DFT results

Within rVV10, C20H10N4Se2 (P-1) is found to have a density of 1.950 g/cm³, a mean distance to the nearest neighbour of 1.219 Å, a lattice constant a of 3.595 Å, a lattice constant b of 7.915 Å, a lattice constant c of 14.36 Å and a mean distance from the Se site to its first shell of neighbours of 1.852 Å.

Ti3ZrNb2GeSi2 (Amm2) was studied in r²SCAN, where its density equals 6.121 g/cm³, its mean distance to the nearest neighbour equals 2.611 Å, its lattice constant a equals 3.611 Å, its lattice constant b equals 11.99 Å, its lattice constant c equals 6.884 Å and its mean distance from the Zr site to its 11 nearest neighbours equals 2.924 Å.

Within GGA-PBEsol, SnCu3O4 (Amm2) is found to have a density of 6.207 g/cm³ and a mean distance to the nearest neighbour of 1.967 Å.

Ti3N4 (Pnma) was studied in GGA-PBEsol, where its density equals 4.854 g/cm³, its mean distance to the nearest neighbour equals 1.971 Å, its lattice constant a equals 9.213 Å, its lattice constant b equals 2.985 Å, its lattice constant c equals 9.935 Å and its mean distance from the Ti site to its first shell of neighbours equals 2.095 Å.

VCu3 (P6_3/mmc) was studied in r²SCAN (remark: not the ground state), where its density equals 8.095 g/cm³, its mean distance to the nearest neighbour equals 2.569 Å, its lattice constant a equals 5.216 Å, its lattice constant c equals 4.207 Å and its shortest distance from Cu to another atom equals 2.558 Å.

Ta4Ge3P (R-3m) was studied in r²SCAN, where its density equals 11.59 g/cm³, its mean distance to the nearest neighbour equals 2.545 Å, its lattice constant a equals 3.651 Å, its lattice constant c equals 36.20 Å and its mean distance from the Ge site to its 6 nearest neighbours equals 2.642 Å.

Within r²SCAN, Ni2CrAl3O8 (R-3m) is found to have a density of 4.664 g/cm³, a mean distance to the nearest neighbour of 1.920 Å, a lattice constant a of 5.673 Å, a lattice constant c of 14.50 Å and a mean distance from the Ni site to its 4 nearest neighbours of 1.958 Å.

BaAl2TiO6 (I-42m) was studied in r²SCAN, where its density equals 5.276 g/cm³, its mean distance to the nearest neighbour equals 1.982 Å, its lattice constant a equals 5.358 Å, its lattice constant c equals 7.350 Å and its mean distance from the Ti site to its 4 nearest neighbours equals 1.981 Å.

VIr2Co (Pmmn) was studied in GGA-PBEsol, where its density equals 16.22 g/cm³, its mean distance to the nearest neighbour equals 2.561 Å, its lattice constant a equals 4.172 Å, its lattice constant b equals 5.349 Å, its lattice constant c equals 4.536 Å and its mean distance from the V site to its 12 nearest neighbours equals 2.610 Å.

Within GGA-PBEsol, Ru2Co2Ni (I4mm) is found to have a density of 10.93 g/cm³, a mean distance to the nearest neighbour of 2.498 Å, a lattice constant a of 2.552 Å, a lattice constant c of 17.68 Å and a mean distance from the Ni site to its 12 nearest neighbours of 2.530 Å.

Within r²SCAN, Cu3AsTe4 (I-42m) is found to have a density of 6.079 g/cm³, a mean distance to the nearest neighbour of 2.561 Å, a lattice constant a of 5.983 Å, a lattice constant c of 11.84 Å and a mean distance from the As site to its 4 nearest neighbours of 2.696 Å.

Within r2SCAN+rVV10, SnMo3S2Te6 (P3m1) is found to have a density of 6.940 g/cm³, a mean distance to the nearest neighbour of 2.759 Å, a lattice constant a of 3.415 Å, a lattice constant c of 29.29 Å and a mean distance from the Sn site to its 6 nearest neighbours of 3.271 Å.

Within r²SCAN, Ir3Ge7-type trimolybdenum heptaantimonide (+2% uniaxial strain parallel to [001]) is found to have a density of 8.451 g/cm³, a mean distance to the nearest neighbour of 2.816 Å, a shortest distance from Mo to its first shell of neighbours of 2.806 Å, a longest distance from Mo to its first shell of neighbours of 3.132 Å and a mean transverse strain of -0.660 %.

Within GGA-PBEsol, Pu4LaCo3 (I4/mcm) (remark: doubtful) is found to have a density of 13.91 g/cm³, a mean distance to the nearest neighbour of 2.623 Å, a lattice constant a of 10.27 Å, a lattice constant c of 5.847 Å and a mean distance from the La site to its 6 nearest neighbours of 2.868 Å.

PdNi3S4 (P-43m) was studied in GGA-PBEsol, where its density equals 5.494 g/cm³, its mean distance to the nearest neighbour equals 2.259 Å, its lattice constant a equals 4.989 Å and its mean distance from the Pd site to its 10 nearest neighbours equals 2.448 Å.

C3H5ClN2S (P2_1/c) was studied in HSE06+D3, where its density equals 1.528 g/cm³, its mean distance to the nearest neighbour equals 1.226 Å, its lattice constant a equals 4.274 Å, its lattice constant b equals 11.40 Å, its lattice constant c equals 12.34 Å and its β of the conventional cell equals 99.18 °.

SnPbSSe (Pm) was studied in rev-vdW-DF2, where its density equals 6.742 g/cm³, its mean distance to the nearest neighbour equals 2.754 Å, its lattice constant a equals 4.369 Å, its lattice constant b equals 4.213 Å, its lattice constant c equals 11.69 Å and its β of the conventional cell equals 90.05 °.

Within GGA-PBEsol, Mg4Ta2O9 (P-3) is found to have a density of 5.966 g/cm³, a mean distance to the nearest neighbour of 1.940 Å, a lattice constant a of 5.181 Å and a lattice constant c of 14.44 Å.

Within GGA-PBEsol, Cu2SiSTe2 (I4mm) is found to have a density of 6.051 g/cm³, a mean distance to the nearest neighbour of 2.427 Å, a lattice constant a of 3.607 Å, a lattice constant c of 18.67 Å and a mean distance from the Cu site to its first shell of neighbours of 2.687 Å.

Lu3NbO7 (Pnma) was studied in HSE, where its density equals 8.638 g/cm³, its mean distance to the nearest neighbour equals 2.064 Å, its lattice constant a equals 7.279 Å, its lattice constant b equals 10.35 Å, its lattice constant c equals 7.445 Å and its mean distance from the Lu site to its first shell of neighbours equals 2.306 Å.

lanthanum yttriate (R-3) (ordered, space group R-3, 50% unlike pairs) was studied in HSE, where its density equals 5.739 g/cm³, its mean distance to the nearest neighbour equals 2.306 Å, its lattice constant a equals 5.991 Å and its lattice constant c equals 30.81 Å.

Within r²SCAN, CuAgAs2N4 (I-4) is found to have a density of 6.512 g/cm³, a mean distance to the nearest neighbour of 1.912 Å, a lattice constant a of 4.839 Å, a lattice constant c of 8.218 Å and a mean distance from the As site to its 4 nearest neighbours of 1.814 Å.

Rb2SnPbAsBi (Cm) was studied in HSE, where its density equals 5.634 g/cm³, its mean distance to the nearest neighbour equals 3.121 Å, its lattice constant a equals 15.38 Å, its lattice constant b equals 8.864 Å, its lattice constant c equals 13.51 Å and its β of the conventional cell equals 90.01 °.

Within r²SCAN, Y3Pd2Cd4 (C2/m) is found to have a density of 7.493 g/cm³, a mean distance to the nearest neighbour of 2.851 Å, a lattice constant a of 13.64 Å, a lattice constant b of 3.994 Å, a lattice constant c of 9.257 Å and a β of the conventional cell of 125.3 °.